formula	space group	system	method	density of states within about 0.4 eV of the Fermi level [states/eV per atom]
Mo3TiS2Se6	P3m1	Cr dopant on a Mo site (CrMo) (site 2 of 3), 1 in 12	r2SCAN	0.127